Calculated properties

We ran DFT (r2SCAN) on Fe3Se4 (C2/m, No. 12) and found that its C46 is 14.5 GPa. When Zr5C4N (R-3m, No. 166) is calculated with DFT (r2SCAN), the C11 is 474 GPa, the C12 is 114 GPa, the C13 is 119 GPa, the C33 is 463 GPa, the C44 is 181 GPa and the C14 is 2.6 GPa.